Bi3SbS8 (space group Cm) by rev-vdW-DF2 → mixing enthalpy with respect to C2/m BiS2 and C2/m SbS2 2.426 meV per atom